compound & symmetry & case & method & minimum optical phonon frequency ω_min at the Γ point (imaginary modes negative) [cm^-1] & mean electronic dielectric constant ε_∞ & mean long-wavelength refractive index \\
\hline
MgO2 & Pa-3 & -0.5% biaxial strain in the (001) plane & PBEsol & 216.7 & 3.021 & 1.738 \\